Simulation summary

At the HSE06 ΔSCF on r2SCAN+rVV10 geometries level, a C atom (in C2H6Ga; bonded to 3 H and Ga; one of 2 alike) of reacted GaMe3 (split into C2H6Ga (on O) and CH3 (on Si)) on surface of dried amorphous SiO2, with exposed Si atoms under strain and 1.4 free OH per square nanometre (areal coverage of 0.69 per square nanometer) (remark: its lab check passed, but had no case like this; one small patch, and a learned potential made the glass; the surface is metastable, as it has a lower form; other products may be lower) shows a binding energy E_b of the carbon 1s level with respect to the vacuum level of the surface without adsorbates (calibrated to one measured line) of 289.77 eV.

According to r2SCAN on r2SCAN+rVV10 geometries, an In atom (bonded to 3 C, and to N of the surface) of intact adsorbed InMe3 on (0001) surface of β-Si3N4 with NH2 and NH coverages of 6.0 and 6.0 nm⁻² (areal coverage of 0.67 per square nanometer) has a net Bader charge of the indium atom in the ground state of 1.26 e, a net Bader charge of the core-ionized indium atom, core-hole charge included of 1.61 e and an adsorbate Bader electron gain in the core-hole state (overstates charge transfer) of 0.14.

According to r2SCAN-D4/SMD//B3LYP-D4, the aqueous cleavage of the Al-O bond of Al(OH)2(H2O)-OSi(OH)3 (a cluster model of a silicate of Al) by acid hydrolysis with H3O⁺ (3 further explicit waters, etchant at 1 mol/L, hydrolysis) (remark: this method missed its lab check; includes the metal's uptake of water; the metal may hold too few waters; forms with a further bridge, which can be much lower, were left out) has a G_rel of the reactant complex (RC) at 25 °C, with the infinitely separated reactants set to zero of -21.9 kJ mol⁻¹, a Gibbs free energy of activation for Al–O bond cleavage at 25 °C relative to the separated reactants of 18.0 kJ mol⁻¹ and a Gibbs free energy of the product complex relative to the separated reactants at 25 °C of -1.2 kJ mol⁻¹.

At the scalar-relativistic MP2 level, an isolated pair of neutral Nb and Re atoms (lowest electronic state found, spin-unrestricted) (remark: less sure, as one determinant describes the pair poorly; unlike r2SCAN's) shows a N_α − N_β at R = 2 Å of 2.

According to scalar-relativistic Hartree-Fock, an isolated Co⁰–Ir⁰ atom pair (lowest-energy state found, with respect to the isolated atoms) (remark: not checked against measurements) has an interatomic potential energy U(r) at r = 0.35 Å of 7433.0 eV, an interatomic potential energy U(r) at r = 0.4 Å of 5019.0 eV, an interatomic potential energy U(r) at r = 0.45 Å of 3510.5 eV, an interatomic potential energy U(r) at r = 0.5 Å of 2523.2 eV, an interatomic potential energy U(r) at r = 0.6 Å of 1352.0 eV and an interatomic potential energy U(r) at r = 0.7 Å of 732.6 eV.

At the r2SCAN+rVV10 level, the etch step (*Si)(*SiF)2SiF + HF(g) → (*SiF)2SiF2 + *SiH (HF breaking the Si-Si back bond) on F/Si(110) at a coverage of one F on every top-layer Si atom (1.25 nm² surface cell) shows a ZPE(TS) − ZPE(adsorbed reactant) of -0.04 eV, a transition-state ZPVE relative to that of the separated reactants of 0.01 eV, a vibrational zero-point correction to ΔE_ads of the unreacted molecule of 0.05 eV and a zero-point energy correction to the reaction energy relative to the separated reactants of 0.02 eV.

According to DFT-r2SCAN, polar orthorhombic (Pca21) HfO2 with Sr on 3.12% of the cation sites and compensating vacancies on 1.56% of the O sites ((001) film at -3% biaxial strain, one quasi-random Hf31SrO63 cell, single domain, axis 1 the long one and 3 along the polarization as counted from fluorite) (remark: not checked against measurements) has a piezoelectric coefficient e31 of -0.70 C/m², a piezoelectric coefficient e32 of -1.66 C/m², a piezoelectric coefficient e15 of 0.00 C/m² and a piezoelectric coefficient e24 of 0.73 C/m².

According to r2SCAN+rVV10, the reaction Hf(MeCp)2Me(OMe) → C14H19HfO* + H* (by C-H scission; Hf(MeCp)2Me(OMe) = methoxo(methyl)bis(methylcyclopentadienyl)hafnium) at a full inhibitor layer of 3-hexyne (bound by hexyne → C6H9* + ½ H2; 3.4 per nm²) on bare W(110) slab (1.48 nm² supercell) has a Bader atomic charge of the W atom taking part in the reaction, at the transition state of 0.11 e, a Bader atomic charge of the C atom taking part in the reaction, at the transition state of 0.66 e and a Bader atomic charge of the H atom taking part in the reaction, at the transition state of -0.35 e.

At the rev-vdW-DF2 level, an ordered monolayer of the phosphonic acid C8H19O3P (R-PO(OH)2 → RPO3* + H2, R = octyl) on unmodified ruthenium (0001) (3.97 molecules/nm², 1 per cell) (remark: not checked against measurements) shows a SAM formation energy per molecule vs the unfunctionalized surface and gas-phase precursor (negative if exothermic) of -2.54 eV, a SAM formation energy per area vs the unfunctionalized surface and gas-phase precursor (favorable when negative) of -10.1 eV/nm² and a work function of the surface without the monolayer of 5.35 eV.

According to r2SCAN+rVV10, one Ir atom adsorbed on a freestanding 1H-MoS2 monolayer bearing one upper-surface V_S, at 6% biaxial tension (at the saddle point for penetration through the sheet) has a structural deformation energy of the sheet of 2.29 eV.

According to r2SCAN+rVV10, the ZrN(100)-supported W_4 cluster (bare support) (most stable three-dimensional or standing geometry) has a minimum W-W interatomic distance in the cluster of 2.37 Å, a distance to the nearest surface N atom of 2.09 Å, a Q_Bader of the cluster of -0.99 e, a net spin magnetization of the cluster by Hirshfeld partitioning of 2.0 Bohr magnetons and a metal–support adhesion energy of the whole cluster, with the free cluster held in its adsorbed shape (positive if bound) of 9.21 eV.

According to DD-RSH-CAM, an Y_C center in cubic diamond (C) (remark: a charge may not be stable; not converged with the cell's size; this method missed its lab check) has a (+/2+) charge transition level above the VBM of 0.28 eV and a (+/2+) charge transition level below the CBM of 5.28 eV.

According to r2SCAN+rVV10, orthorhombic Pca2_1 Hf0.5Zr0.5O2 with Gd and Si on 12.5% and 6.25% of the cation sites and compensating V_O on 3.12% of the O sites (no applied stress, one quasirandom Hf13Zr13Gd4Si2O62 supercell, single-domain homogeneous reversal, Pbcm-mediated, O crossing from one side of the cation planes to the other) (remark: this method missed its lab check; a more distorted form of the stress-free polar phase is lower; real films switch at far lower fields) has an intrinsic coercive field from the maximum slope of the switching path, forward of 19.4 MV/cm and a backward-switching intrinsic E_c, from the steepest gradient of the energy–polarization path of 28.1 MV/cm.

According to r2SCAN+rVV10, a 2-atom Ir cluster on hydroxylated monoclinic HfO2(-111), with 2.3 terminal OH and 2.3 bridging OH per nm² (lowest form found, including any reaction with the surface) (remark: this method missed its lab check; it reacts with the surface, and a lower structure may well be missing) has a binding energy per atom relative to isolated adatoms (positive = bound) of 0.56 eV, an energy per atom above the bulk-metal reference of 3.46 eV and an E_b = (E_slab + n E_atom − E_cluster/slab)/n of 4.12 eV.

According to ωB97X-D3(BJ), an intermediate structure along the reaction coordinate for gas-phase BH3 addition to OsO4 yielding OsH(O)3(BH2O) (S = 0, new bonds formed and old bonds not yet broken) has a ΔS(298 K, 1 bar) relative to separated reactants of -134.7 J/(mol K), an osmium–boron interatomic distance for the additional bond joining the reactants of 2.44 Å, a Mayer bond index of the additional Os–B bond joining the two reactants of 0.23 and a Hirshfeld group charge Q of the atoms originating from the first reactant of 0.14 e.

At the transition-state theory with Eckart tunneling on ωB97M-V//ωB97X-D3(BJ) level, the gas-phase reaction Si(OCH3)3(CH2CH2CH3) + SiH3OH → Si(OCH3)2(OSiH3)(CH2CH2CH3) + CH3OH (second reactant: a molecular model of a lone silanol, in its smallest model; surface modeled: silica) (remark: not checked against measurements) shows a log₁₀ reaction probability per collision (100 °C, high-pressure limit) of -17.3, a log₁₀ reaction probability per collision (200 °C, high-pressure limit) of -15.1, a log₁₀ reaction probability per collision (300 °C, high-pressure limit) of -13.6 and a log₁₀ reaction probability per collision (400 °C, high-pressure limit) of -12.6.

At the CCSD(T)//ωB97X-D3(BJ) level, the gas-phase dissociative electron attachment e⁻ + Te(NHMe)2 → Te(NHMe) + NHMe⁻ (remark: not checked against measurements) shows a minimum energy thermochemically required for the reaction at 0 K of 1.66 eV.

According to HISS, a vacancy of Hf in HfSiO4 in I41/amd (net spin 1 μB at charge -3 and 0 μB at charge -4) (remark: one charge is never the lowest (negative U); such values missed their lab check) has a vertical luminescence energy for conduction-band electron capture, initial defect charge -3 of 3.88 eV, an E_opt (vertical), electron photoionization to the conduction band from charge -4 of 7.06 eV, a vertical transition energy for radiative hole capture, initial charge state -4 of 1.15 eV and a vertical optical ionization energy, hole to the valence band, initial charge state -3 of 4.32 eV.

At the r2SCAN-D4//ωB97X-D3(BJ) level, the gas-phase dissociative electron attachment e⁻ + GeF(NH2)2 → Ge(NH2)2 + F⁻ (remark: not checked against measurements) shows a minimum energy thermochemically required for the reaction at 0 K of 0.15 eV.

At the rev-vdW-DF2 level, H2S adsorbed on Co(0001), with a full layer of H in fcc hollows (coverage 1.19 per nm², intact) (remark: not checked against measurements) shows an E_ads (negative for stable adsorption) of -0.17 eV.

At the PBE0-D3(BJ)//ωB97X-D3(BJ) level, gaseous Zn(OH)(iPr-amd) (name: (N,N'-diisopropylacetamidinato)(hydroxo)zinc) (remark: not checked against measurements; the ion is at best metastable) shows a vertical detachment energy (VDE) of the anion of 0.90 eV.

According to DFT-r2SCAN, the F_O defect in a-In-Ga-O (In/Ga = 1/1) (at the oxygen site bound to gallium at 1.88 and 1.93 Å and to indium at 2.17 Å before defect formation) (remark: a learned potential made the glass; not checked against measurements; one site in one model; includes a lasting rearrangement of the glass) has a (-/+) charge transition level below the CBM of -1.31 eV.

At the r2SCAN-D4//ωB97X-D3(BJ) level, the gas-phase dissociative ionization e⁻ + Ni(CO)2(SMe2) → Ni(CO)2 + Me2S⁺ + 2 e⁻ (remark: not checked against measurements) shows a minimum energy thermochemically required for the reaction at 0 K of 9.74 eV.

According to TASK on r2SCAN geometries, the inversion domain boundary of the type IDB* on (11-20) in ZnS in P63mc (after sliding sideways from the ideal structure, repeated every 30 Å) (remark: not checked against measurements; a shift away from the gap comes only from the repetition) has a calculated narrowing of the energy gap E_g of -0.021 eV, a ΔE_v relative to the perfect crystal of 0.002 eV and a ΔE_c relative to the perfect crystal (positive = higher in energy) of 0.023 eV.

According to r2SCAN+rVV10, ZnO (wurtzite), Li content 16.7% and B content 16.7% of cation sites (stress-free, Zn32Li8B8O48 SQS supercell, one configuration) has a Q_Bader(Zn), mean of 1.30 e, a Q_Bader(Li), mean of 0.89 e, a Q_Bader(B), mean of 2.42 e and a Q_Bader(O), mean of -1.42 e.

According to ωB97M-V//ωB97X-D3(BJ), the gas-phase dissociative electron attachment e⁻ + WF5(NHMe) → WF5 + NHMe⁻ (remark: not checked against measurements) has a minimum energy thermochemically required for the reaction at 0 K of 2.74 eV.

At the r2SCAN+rVV10 level, Ruddlesden-Popper-type Ba2ZrO4 (epitaxial (001) film, 0% in-plane biaxial strain, I4/mmm symmetry) (remark: not checked against measurements; functionals give different space groups) shows a fraction of O character at the top of the valence band of 0.93, a fraction of Ba character at the top of the valence band of 0.05, a normalised weight w_Zr at the conduction band edge of 0.90 and a normalised weight w_Ba at the conduction band edge of 0.07.

According to HISS, an O vacancy near the interface of amorphous Al2O3 on bixbyite In2O3(001) (5.2 Å into the amorphous Al2O3 from interface 1) (remark: one site in one model; the defect moves or rebonds away from this site; a nearby site is lower; a lower state of another sort isn't counted; a lower structure may be missing; the same calculation in HSE06 missed its lab check) has a +2/+1 transition level above the VBM of bixbyite In2O3 of 2.90 eV.

According to rev-vdW-DF2//r2SCAN+rVV10, the reaction WF6 → WF5* + F* at a full inhibitor layer of acetic acid (bound by AcOH → C2H3O2* + ½ H2; 5.6 per nm²) on pristine TiN(100) (1.78 nm² supercell) (remark: not checked against measurements; from a constrained structure, not a true saddle; its electronic state is in doubt; other bonds change too; the adsorbed precursor is ionized, so this holds only at about one per cell; the inhibitors move aside, over an unknown barrier) has an energy barrier with respect to the adsorbed state of 1.04 eV.

According to PBE0-D3(BJ)//ωB97X-D3(BJ), the gas-phase ion-pair formation e⁻ + Mo(O)Me → MoMe⁺ + O⁻ + e⁻ (remark: not checked against measurements) has a minimum energy thermochemically required for the reaction at 0 K of 11.78 eV.

At the PBE0-D3(BJ)//ωB97X-D3(BJ) level, the gas-phase dissociative ionization e⁻ + IBr → I + Br⁺ + 2 e⁻ (remark: not checked against measurements) shows a minimum energy thermochemically required for the reaction at 0 K of 13.55 eV.

According to ωB97M-V//ωB97X-D3(BJ), the gas-phase dissociative electron attachment e⁻ + InMe3(NMe3) → InMe3⁻ + NMe3 (remark: not checked against measurements) has a minimum energy thermochemically required for the reaction at 0 K of 0.63 eV.